With r²SCAN, we obtain for the Fe2Al (0001) surface (space group No. 164) (top layer a half-occupied layer of Al, then Fe) a work function Φ of 4.3 eV.
With r2SCAN with HSE06 band edges, we obtain for Al vacancy in Al6C3N2 (space group R-3m) (site 6c at 0 0 0.31, in the growth that favours it most) (remark: further charges may be stable) a defect formation energy at the valence band maximum (q = -3) of 2.15 eV.
With r²SCAN, we obtain for the Ca5Ni15B4 (10-11) surface (space group No. 194) (top layer Ca, then 3 Ni) a work function Φ of 3.6 eV.
Calculations on TlTaOBr2Cl2 (space group C2) with r2SCAN+rVV10 yield a shortest Ta–O bond length of 1.84 angstrom, a shortest Ta–Cl bond length of 2.38 angstrom, a shortest Ta–Br bond length of 2.55 angstrom and a shortest Tl–Cl bond length of 3.26 angstrom.
Calculations on F_{Te} in Sr3TeS2 (space group No. 71) with r2SCAN+rVV10 with HSE06 band edges yield a (0/+) level relative to the valence band maximum of 2.25 eV and a (0/+) level's depth below the conduction band minimum of 0.40 eV.
Calculations on the Sr2Co2O5 (010) surface (space group No. 9) (top layer 2 O, then O, from the bulk band edges) with HSE06 yield a CBM depth below vacuum of 3.6 eV.
With r2SCAN+rVV10, we obtain for MoO3 (space group No. 7) a vertical distance between the top and bottom atoms of a layer of 6.55 angstrom, a d_interlayer (bulk) of 7.78 angstrom and a shortest interlayer contact of 2.78 angstrom.
With r²SCAN, we obtain for the (112) surface of LaAsO4 (space group I41/a) (ending in O over O, O and O, from the bulk band edges) a CBM depth below vacuum of 2.5 eV.
Calculations on the RuGa2 (111) surface (space group No. 70) (top layer Ga, then Ga and Ru) with r²SCAN yield an average surface stress (f_xx + f_yy)/2 (positive in tension) of 3.2 N/m.
With r²SCAN, we obtain for the Tb2CoGa8 (001) surface (space group No. 123) (top layer 2 Ga, then Co) a work function Φ of 4.1 eV.
With HSE06, we obtain for the Al_{Hf}-Sc_{Hf} complex in ferroelectric orthorhombic HfO2 (remark: the host may rearrange around Al_Hf–Sc_Hf(0)) a metastable (-/0) level relative to the valence band maximum of 1.80 eV and a metastable (-/0) level's depth below the conduction band minimum of 4.28 eV.
With r2SCAN with HSE06 band edges, we obtain for V_{Zn} in MgZn4S5 (space group No. 156) (1b site at fractional coordinates 1/3, 2/3, 0.7, optimal growth conditions for forming this defect) a midgap formation energy of 1.19 eV.